First-principles data

r²SCAN+rVV10 predicts that a single Mo adatom at an A step (with a square microfacet) of Re(0001) has a distance to the nearest Re atom (at the step's foot) of 2.51 Å, a Bader charge (at the step's foot) of 0.33 e and a magnitude of its Hirshfeld spin moment (at the step's foot) of 0.00 μB.